As measured, the (001) surface of Cu (Fm-3m) has a work function of 4.59 eV (fcc, single crystal, (001) face). With PBE, we obtain for the (001) surface of Cu [Fm-3m] (3.6 Å film) a work function of 4.65 eV.
Calculations on a V_{Ti}⁰ center in hexagonal TiMoS4 [P-6m2, hexagonal] (24-atom cell, chemical potentials of the pure elements) with SevenNet-l3i5 (machine-learned potential) (remark: doubtful: it includes the strain energy of another functional's geometry) yield a defect formation energy of 4.31 eV.